* ordered Si0.5Ge0.5 (space group I-4m2, tetragonal), (100)-oriented surface, H-capped slab of thickness 7.9 Å: GGA-PBE (remark: doubtful: it includes the strain energy of another functional's geometry) excess energy per unit surface area vs. the bulk and free H2 molecules 0.223 J/m²
* ordered Ge0.4Si0.6 (space group C2/m, monoclinic), (100)-oriented surface, H-capped slab of thickness 9.8 Å: RPBE (remark: doubtful: it includes the strain energy of another functional's geometry) excess energy per unit surface area vs. the bulk and free H2 molecules 0.120 J/m²